Calculated properties

At the r2SCAN with spin–orbit coupling level, Co1 Mn1 in Pm-3m shows a spin magnetisation of 2.06 T.